Calculated properties

TiPtSi (#62) by DFT (r2SCAN) -> L* (CIELAB colour) 77, redness (a*) 1, colour coordinate b* 1, CIELAB chroma C* 1
Sr2Pt4Sn3Ge (#115) by DFT (r2SCAN) -> ρλ figure of merit along the worst transport axis 56.2 ×10⁻¹⁶ Ω m²
Y2Ni15Zn2 (#166) by DFT (r2SCAN) -> unscreened plasma frequency 3.07 eV, RMS Fermi velocity 2.36 ×10⁵ m/s, electrical resistivity times electron MFP 15.7 ×10⁻¹⁶ Ω m², minimum plasma frequency 2.88 eV, ωp,max 3.16 eV, ρλ product along the best axis 15.6 ×10⁻¹⁶ Ω m²
Ba7Sb3O2 (#139) by r2SCAN+rVV10 -> imaginary dielectric function ε2 (interband only) at 0.5 eV 12, imaginary dielectric function ε2 (interband only) at 0.75 eV 5.2, imaginary dielectric function ε2 (interband only) at 1 eV 1.9, imaginary dielectric function ε2 (interband only) at 1.25 eV 0.85, imaginary dielectric function ε2 (interband only) at 1.5 eV 0.72, imaginary dielectric function ε2 (interband only) at 2 eV 3.7
InAlSe3 (Cmc21) by r2SCAN+rVV10 -> bulk modulus divided by modulus of rigidity 2.23, longitudinal sound velocity 3.34 km s⁻¹, transverse elastic wave velocity vt 1.77 km s⁻¹, mean sound velocity vm 1.98 km s⁻¹, Debye temperature 200 K, κL,min 0.44 W/(m K)
LaCuPb (P63/mmc) by DFT (r2SCAN) -> interband ε2 averaged over 800–2500 nm 27
C19H20O (#36) by r2SCAN+rVV10 shifted to the HSE06 gap -> a-axis refractive index at 589 nm 1.97, nb(589 nm) 1.72, refractive index n in the crystallographic c direction at λ = 589 nm 1.74
Ca3Mg2Sn4 (#12) by DFT (r2SCAN) -> unscreened plasma frequency 2.46 eV, RMS Fermi velocity 5.64 ×10⁵ m/s, electrical resistivity times electron MFP 47.5 ×10⁻¹⁶ Ω m², minimum plasma frequency 1.57 eV, ωp,max 2.92 eV, ρλ product along the best axis 35.5 ×10⁻¹⁶ Ω m²
Mg2CuAg5 (#55) by DFT (r2SCAN) -> ε′(633 nm) -15, imaginary part of the relative permittivity at 633 nm 1.7
La6IrPt3 (#14), Ir-193 Moessbauer spectrometry by DFT (r2SCAN) -> isomeric shift of iridium referred to Ir metal 3.86 mm/s
PbCuPuS3 (#11) by DFT (r2SCAN) -> computed smallest direct gap 0.68 eV, computed band gap including spin-orbit coupling 0.23 eV
TlAuNpS3 (#63) by DFT (r2SCAN) -> average atomic basin volume of thallium from Bader analysis 29.4 Å^3, average atomic basin volume of gold from Bader analysis 23.7 Å^3, average atomic basin volume of neptunium from Bader analysis 19.1 Å^3, average atomic basin volume of sulfur from Bader analysis 27.0 Å^3